{"compound": "gaseous InBr3", "system": "name: indium tribromide", "method": "ωB97M-V//ωB97X-D3(BJ)", "remark": "not checked against measurements", "vertical ionization energy [eV]": 10.83, "adiabatic ionization energy [eV]": 10.18, "VEA [eV]": 1.21, "adiabatic electron affinity (AEA) [eV]": 2.43, "vertical detachment energy (VDE) of the anion [eV]": 3.38}
{"compound": "α-cristobalite SiO2(101) with 4.9 single silanols per nm²", "system": "surface O atom (bonded to Si, and to Si of the adsorbate; level with the adsorbate-free surface's top heavy atom) beside the adsorbed product of the step O-SiMe2(NMe2)* + H → O-SiMe(NMe2)(CH2)* + H2 (earlier: SiMe2(NMe2)2 binds at O-H and loses NMe2 as HNMe2), coverage 0.61 per nm²", "method": "HSE06 ΔSCF on r2SCAN+rVV10 geometries", "remark": "its lab check passed, but had no case like this; the product may have lower forms", "O 1s core ionization energy (relative to the vacuum level of the surface with no adsorbate, calibrated using one experimental peak) [eV]": 537.69, "O 1s relative binding energy (substrate line set to zero) [eV]": -0.27}
{"compound": "Si₀.₅Ge₀.₅(100)-(2×1) with one H per dimer atom", "system": "etch step (*Ge)GeF3 + HF(g) → *GeH + GeF4(g) (HF breaking the last Ge-Ge back bond; once the site has reacted with 2 HF), 1.22 nm² slab cell", "method": "r2SCAN+rVV10", "remark": "one random arrangement of the alloy", "germanium-fluorine distance in the transition-state geometry, for the bond that forms [Å]": 1.96, "germanium-hydrogen distance in the transition-state geometry, for the bond that forms [Å]": 1.80, "interatomic F-H distance in the activated complex (bond cleaved by the reaction) [Å]": 1.30, "Ge-Ge distance at the transition state, a bond that the reaction breaks [Å]": 2.78, "lower bound on the magnitude of the transition-state imaginary frequency [cm^-1]": 1077}
{"compound": "diffusion of the Ni vacancy along the Σ9 (221)[1-10] symmetric tilt grain boundary in CsCl-type NiAl", "method": "RPBE", "remark": "not checked against measurements", "E_segr vs the same defect in bulk NiAl (<0 = bound) [eV]": -0.13}
{"compound": "AlB2-type VB2", "space_group": "P6/mmm", "system": "r2SCAN structure", "method": "HSE06", "mean Fermi velocity vF [×10⁵ m/s]": 6.84}
{"compound": "one Fe atom on free-standing monolayer graphene with three missing atoms forming a trivacancy", "system": "in its most strongly bound position", "method": "r2SCAN+rVV10", "atom-to-midplane distance of the sheet [Å]": 0.00, "Bader partial charge of iron [e]": 1.19, "atomic moment of iron by Hirshfeld analysis [Bohr magnetons]": 2.95, "net magnetic moment (spin) [Bohr magnetons]": 2, "d_min(Fe–C) [Å]": 1.93}
{"compound": "elementary step CHCHCHCHCH* + * → CHCHCHCHC* + H* on W(110)", "method": "rev-vdW-DF2", "length of the breaking C-H bond in the transition state [Å]": 1.54, "ν_imag of the transition state (magnitude, slab frozen) [cm^-1]": 1024, "Q_ads^TS (Bader, net) [e]": -1.85, "ZPVE correction to the forward barrier height [eV]": -0.07}
{"compound": "gaseous ClO3", "system": "name: chlorine trioxide", "method": "ωB97X-D3(BJ)", "zero-point energy EZP [eV]": 0.307}
{"compound": "α-gallium(III) oxide", "space_group": "R3̄c, #167", "system": "silicon-on-gallium substitution, q = +1", "method": "r²SCAN", "silicon–oxygen distance for the 3 closest oxygen neighbors [Å]": 1.77, "Si–O stretching force constant for the 3 nearest O neighbors [eV/Å²]": 6.4, "distance from Si to each of its 4th through 6th closest O neighbors [Å]": 1.90, "Si–O stretching force constant for the 4th to 6th nearest O atoms [eV/Å²]": 0.2}
{"compound": "HfF4(100) with one added HfF4 unit", "system": "reaction Hf(CH3)2* + F* + Al(CH3)3(g) → Hf(CH3)3* + AlF(CH3)2(g) at the added Hf atom (originally bonded to 6 F), 1.52 nm² cell", "method": "HSE06-D3(BJ)//r2SCAN+rVV10", "remark": "not checked against measurements", "ligand uptake energy (negative = exothermic) [eV]": 0.17}
{"compound": "wz-CoO(0001) with 5.7 bridging OH nm⁻², as a model of the native oxide on cobalt", "system": "reaction O-H* + HfCl4 → O-HfCl3* + HCl at a full inhibitor layer of aniline (bound by aniline + OH* → C6H6N* + H2O; 3.6 per nm²), lateral cell area 1.40 nm², under 10 Pa of gas", "method": "transition-state theory on rev-vdW-DF2//r2SCAN+rVV10", "remark": "not checked against measurements; a higher saddle may lie on the way; from a constrained structure, not a true saddle; the rate leaves out the wait in a deeper state, so may be far too fast; this method nearly closes the oxide's gap; with estimated vibrations", "activation energy of the reaction from the adsorbed state, from the local Arrhenius slope at 250 °C [eV]": 1.00, "base-10 logarithm of the unimolecular rate constant from the adsorbed state in s⁻¹ at 250 °C": 3.4, "log10 of the reactive uptake coefficient at 250 °C": 0.0}
{"compound": "Ge dangling bond bonded to two O atoms and one Ge atom near the interface between GeO₂ and Ge(001) in model 2", "system": "1.1 Å into the amorphous GeO2 from interface 1, total charge 0, reaction: Ge• + H2O → Ge-OH + H", "method": "HSE06", "remark": "one path at one site in one model; the released atom ends up bonded, not free; an end point may not be fully relaxed; may include a change elsewhere in the stack; more than one step, with one saddle converged; the path dips below its start; not checked against measurements", "forward energy barrier [eV]": 1.49}
{"compound": "gas-phase reaction HfCl4 + cyclo[CH2SiH2CH2SiH2] → Hf(CH2SiH2CH2SiH2Cl)Cl3", "system": "second reactant: a molecular model of a carbosilane ring of two Si; surface modeled: a low-k organosilicate", "method": "transition-state theory with Eckart tunneling on ωB97M-V//ωB97X-D3(BJ)", "remark": "not checked against measurements; another of the model's groups binds in the highest saddle, which may lie too low", "log₁₀ of the rate coefficient in cm³ molecule⁻¹ s⁻¹ at 100 °C in the high-pressure limit": -28.8, "log₁₀ of the rate coefficient in cm³ molecule⁻¹ s⁻¹ at 200 °C in the high-pressure limit": -25.8, "log₁₀ of the rate coefficient in cm³ molecule⁻¹ s⁻¹ at 300 °C in the high-pressure limit": -23.9, "log₁₀ of the rate coefficient in cm³ molecule⁻¹ s⁻¹ at 400 °C in the high-pressure limit": -22.5}
{"compound": "amorphous InGaZnO4 (cooled at 3 K/ps)", "system": "O atom (bonded to 3 In and 1 Ga; 3.13 Å from the defect) at an O vacancy holding two H (charge +2; as one H on metal and a hydroxyl; the missing O was bonded to 2 In and 1 Zn; nearest metals In at 2.1 Å, Zn at 2.1 Å, In at 2.2 Å, Ga at 2.9 Å and Zn at 3.4 Å)", "method": "r²SCAN", "remark": "such values missed their lab check; a learned potential made the glass", "¹⁷O quadrupolar coupling constant C_Q [MHz]": 2.18, "quadrupolar asymmetry parameter ηQ": 0.89}
{"compound": "O solute at the Ir(111)∥BLG coincidence-lattice interface", "system": "0.83 nm² per solute atom, 13:16 coincidence of surface unit cells, 13.9° in-plane rotation, strain in graphene of -0.5% and -0.5%", "method": "rev-vdW-DF2", "remark": "not checked against measurements; an idealized interface, with no sites tried inside the graphene", "solute segregation energy to the lowest-energy site from a substitutional site in bulk Ir (negative if bound) [eV]": -3.57}
{"compound": "4H-SiC (P63mc) with a substitutional N concentration of 1.0×10²¹/cm³ (2.08% of C lattice sites)", "system": "neutral dopants periodically arranged on quasi-cubic sites (4 Si neighbors, symmetry 3m), undoped lattice constants from r2SCAN, SOC omitted", "method": "LAK on r2SCAN geometries", "remark": "the same calculation in HSE06 missed its lab check; another form is close in energy, and other methods may prefer it", "calculated electron-induced band gap change in the pristine host (jellium model, equal carrier density) [eV]": -0.025, "electron optical effective mass (undoped host, same electron concentration, jellium background) [mₑ]": 0.441, "unscreened ħω_p (undoped host, same electron count, jellium background) [eV]": 1.77}
{"compound": "N₂H₄* → 2 NH₂* on Br-precovered Mo(110) (3.6 Br/nm²)", "system": "slab cell with a surface area of 1.12 nm²", "method": "RPBE//rev-vdW-DF2", "remark": "any barrier to entering the layer is left out", "TS energy vs. gas-phase reactant [eV]": -0.51}
{"compound": "OsSi", "space_group": "Pm-3m", "system": "stoichiometric crystal", "method": "RPBE + transition-state theory with r2SCAN vibrations", "remark": "the same calculation in r2SCAN missed its lab check on diffusion in compounds; a lower path may exist", "local Arrhenius slope at 300 °C, as an activation energy, of the net-transport (not tracer) diffusivity of Si [eV]": 2.85, "base-10 logarithm of the net-transport diffusion coefficient of silicon, as distinct from its tracer value, in cm²/s at 100 °C": -39.4, "base-10 logarithm of the net-transport diffusion coefficient of silicon, as distinct from its tracer value, in cm²/s at 300 °C": -26.0, "base-10 logarithm of the net-transport diffusion coefficient of silicon, as distinct from its tracer value, in cm²/s at 400 °C": -22.3}
{"compound": "zirconium dioxide", "space_group": "Pca2₁, #29", "system": "potassium interstitial", "method": "HSE06", "remark": "a lower state may be missing; the carriers may be the host's own; a further charge may be stable; this method missed its lab check", "maximum stable charge state, q_max [e]": 1, "lowest value of q among the stable charge states [e]": 0.00}
{"compound": "gallium arsenide", "space_group": "F4̄3m, #216", "system": "interstitial Na at the (111) extrinsic stacking fault, charge q = +1, vs. its ground-state bulk site on the polar fault's lower-energy side", "method": "HSE06 on r2SCAN geometries (VASP)", "remark": "not checked against measurements; uncertain by about 0.005 eV from the potential step across the fault", "relative defect energy ΔE at a site with 4 gallium and 6 arsenic neighbours, 0.4 Å from the fault mid-plane on the anion-face side [eV]": -0.026, "site energy E_site for a position adjacent to 3 As and 3 Ga, offset 3.2 Å from the middle of the fault toward the cation-polar face [eV]": -0.443}
{"compound": "vapor-phase conversion of TiF₄ and Al(CH₃)₂Cl into TiClF₃ and Al(CH₃)₂F by exchange of ligands", "method": "r2SCAN-D4//ωB97X-D3(BJ)", "remark": "not checked against measurements", "298 K reaction enthalpy [kJ mol⁻¹]": 3.9}
{"compound": "a-HfO₂ with an OH site density of 6.7 sites/nm²", "system": "reaction O-H* + Hf(MeCp)2Me2 → O-Hf(MeCp)2Me* + CH4 (Hf(MeCp)2Me2 = dimethylbis(methylcyclopentadienyl)hafnium) at a full inhibitor layer of acetic acid (bound by AcOH + OH* → C2H3O2* + H2O; 6.7 per nm²), less one molecule per cell,, lateral cell area 1.19 nm², under 10 Pa of gas", "method": "transition-state theory on r2SCAN+rVV10", "remark": "not checked against measurements; a surface atom is drawn up, over an unknown barrier; an unconfirmed saddle; one patch of a glass that a learned potential made; with estimated vibrations", "activation energy of the reaction from the adsorbed state, from the local Arrhenius slope at 250 °C [eV]": 1.37, "log10 of the first-order pre-exponential factor for reaction of the adsorbed species in s⁻¹ at 250 °C": 12.4, "base-10 logarithm of the unimolecular rate constant from the adsorbed state in s⁻¹ at 250 °C": -0.7, "lg(k_rev/s⁻¹), T = 250 °C": -11.4, "log10 of the reactive uptake coefficient at 250 °C": -12.5}
{"compound": "solid Ga(C4H10O)Cl3 (C4H10O has SMILES CCOCC)", "system": "molecular crystal, space group P21/c, 4 formula units per primitive cell, hypothetical packing copied from the Al analogue", "method": "r2SCAN-D4//rev-vdW-DF2", "remark": "the same calculation in rev-vdW-DF2 missed its lab check on differences between like compounds", "ΔE_sub (static, no vibrations) [kJ mol⁻¹]": 86.5, "heat of sublimation at 298 K [kJ mol⁻¹]": 82.3, "D4 dispersion contribution to the static sublimation energy [kJ mol⁻¹]": 41.7}
{"compound": "SiHF₃ adsorbed on the Rh(111) surface", "method": "optB88-vdW//rev-vdW-DF2", "remark": "the same calculation in rev-vdW-DF2 missed its lab check on binding energies; some starts fell apart, so it may be short-lived", "ΔG_ads (harmonic approximation, 200 °C, 10 Pa) [eV]": 0.79, "ΔG_ads (harmonic approximation, 300 °C, 10 Pa) [eV]": 1.00, "ΔG_ads (harmonic approximation, 400 °C, 10 Pa) [eV]": 1.21}